DFT-LDA predicts that a neutral P-on-Sb antisite (next to 4 Ga) in Ga5AlP2Sb4 (P1) (24-atom cell, from the pure elements) (remark: doubtful: it includes the strain energy of another functional's geometry) has a defect formation enthalpy ΔH_f of -0.1 eV. DFT (r2SCAN) predicts that neutral Ga on the Al site (site 2 of 2) in InGa3Al2Sb6 (C2, no. 5) (36 atoms per supercell, pure elements as reference) has a defect formation enthalpy ΔH_f of 0.1 eV. BEEF-vdW predicts that a neutral vacant Ca site in Sr2CaAg2 (P4/mbm, no. 127) (30 atoms per supercell, pure elements as reference) (remark: doubtful: it includes the strain energy of another functional's geometry) has a defect formation enthalpy ΔH_f of 0.8 eV. PET-OMat-S (machine-learned potential) predicts that a neutral vacant Bi site in LaTl2BiSe4 (P2/m, no. 10) (32 atoms per supercell, pure elements as reference) has a defect formation enthalpy ΔH_f of 2.8 eV.